Calculated properties

- ZnHgB4C2Si2 (Pm, #6): DFT-LDA (remark: doubtful: the cell and its end members may not have kept one structure) energy of mixing from HgB2CSi and ZnB2CSi in the Pmn21 structure -0.190 meV/atom